Simulation summary

| compound | space group | case | functional | remark | result |
|---|---|---|---|---|---|
| Si2 Zr1 | Cmcm | vacancy-assisted copper migration, on Zr's site, paired with a Zr vacancy, axes c < a < b | PBEsol on r²SCAN geometries | not checked against measurements; activation energies built on it missed their lab check | migration barrier (along [100]) 3.35 eV; upper bound on the migration barrier (within the (010) plane) 3.72 eV; upper bound on the migration barrier (in all three dimensions) 5.45 eV; top of the highest hop in which the guest moves (above the lowest guest-vacancy pair) 3.35 eV |
| diamond cubic Si | - | copper–zinc complex (Cu_{i}–Zn_{Si}), spin magnetic moments of 1 and 0 μB in charge states 0 and -1, respectively | HISS | such barriers missed their lab check, and real ones can be far lower | classical capture barrier from the configuration-coordinate curves (electron capture at charge 0) 1.24 eV; Marcus capture barrier (electron capture at charge 0) 0.95 eV; Marcus capture barrier (hole capture at charge -1) 0.20 eV |